First-principles data

| crystal | symmetry | system | method | remark | result |
|---|---|---|---|---|---|
| monoclinic HfO2 | P21/c | interstitial W, net spin 0 μB at charge 0 and 1 μB at charge -1 | DD-r2SCAN | the spin is unsure; a lower electronic state was found; the host also self-traps holes; such values missed their lab check | vertical emission energy for radiative hole capture at charge state -1 4.47 eV |
| ZrHfO4 | #7 | H_i-Y_Zr associate, net spin 1 μB at charge -1 and 0 μB at charge -2, in a metastable form at charge -1 | r2SCAN | one charge is never the lowest (negative U); such energies were too low in their lab check | photon energy of vertical emission on electron capture at charge -1, if radiative 0.44 eV; vertical excitation energy from the defect level to the CBM, initial charge state -2 4.31 eV |